DFT results

InGaZnO4 in the amorphous phase, Zn atom (neighbours O at 1.90, 1.94 and 2.14 Å; H at 1.62 Å; nearest metal Ga at 3.05 Å; 1.62 Å from the defect) at interstitial H (charge -1; as H on metal; nearest metals Zn at 1.6 Å, In at 1.9 Å, Zn at 2.5 Å, Ga at 3.5 Å and Ga at 3.5 Å) by LAK ΔSCF on r²SCAN geometries (remark: not checked against measurements; a learned potential made the glass; usually not the lowest form at this charge; without the cell's charged background, about 0.2 eV higher per unit of positive charge) → core-electron binding energy shift ΔCEBE of Zn 2p from the Zn mean in the defect-free film -0.05 eV